Calculated properties

As2MoTa(10-10) slab (P-3m1), 8.6 Å thin film by HSE06 (remark: doubtful: it includes the strain energy of another functional's geometry) => surface energy 1.64 J/m²
gamma-CuI(110) slab (F-43m), 12.6 Å thin film by r²SCAN => calculated smallest direct gap 1.985 eV; vs lab value: bulk CuI (zincblende, F-43m): band gap 3.1 eV
Ag2O4SiZn (Pc), rhenium on the zinc site, 1/4 substitution by GGA-PBEsol (remark: doubtful: two programs disagree under PBEsol) => net spin moment of the cell 3 μB, largest spin moment on one atom 1.294 μB
As2CaHgSr(100) slab (Cmc2_1), 8.7 Å thin film by PBEsol+D3 => calculated band gap 0.67 eV
BeHg5Te6(010) slab (Cm), 6.7 Å thin film by HSE06 => calculated smallest direct gap 1.715 eV
Sc6CN2, (100) film, about 14 Å thick (on the ordered crystal's own axes), with Ga for the outermost Sc by TM => calculated band gap 0.00 eV
Sr2BiF2 (I4/mmm), (101) surface, 15.5 Å film by GGA-PBEsol (remark: doubtful) => work function 2.08 eV
BPt2Rh4Sc2 (I4/mmm), chlorine on the boron site, 1/4 substitution by HSE06 => density of states within about 0.4 eV of the Fermi level 0.496 states/eV per atom
Ag2BaS2SiTe2(100) slab (C2), 7.1 Å thin film by HSE12s => electron affinity 3.28 eV
MoPt (Pmma), (110) surface, 4.6 Å film by LDA => work function 5.11 eV
Nb4O5 (P4_2/nmc), magnesium on the niobium site, 1/16 substitution by r²SCAN => lattice constant a 6.651 Å, lattice constant c 4.839 Å, mean distance from the doped site to its 5 nearest neighbours 2.096 Å, change in volume per atom 0.265 %
FrI4Tl3 (Cmmm), neutral thallium antisite on the iodine site (next to 1 Fr and 5 Tl), 32-site supercell, all Δμ = 0 relative to the elemental phases by HSE06 (remark: doubtful: it includes the strain energy of another functional's geometry) => formation energy 3.55 eV
SnYbZn(10-10) slab (P6_3mc), 15.9 Å thin film by optB86b-vdW (remark: doubtful) => density of states within about 0.2 eV of the Fermi level 0.425 states/eV per atom
BiIO4 (Pca2_1), phosphorus on the oxygen site (site 2 of 4), 1/16 substitution by rVV10 => calculated widest gap near the Fermi level 0.661 eV, calculated gap between filled and empty levels 0.270 eV; vs lab value: undoped BiIO4 (Pca21): optical gap 3.17 eV (powder, indirect, hydrothermal 72 h, 52 nm crystallites, diffuse reflectance Tauc plot)
Ru5Sc4W(110) slab (P4/mmm), 8.9 Å thin film by GGA-PBEsol => work function 4.24 eV
Mg2AgAlS4 (I-42m), (100) surface, 11.3 Å film by GGA-PBEsol => ionization energy 6.29 eV